## BaAl2Ge2 (barium aluminum germanide) [I4/mmm, tetragonal]
r2SCAN+rVV10 results
ΔH_f: -0.50 eV per atom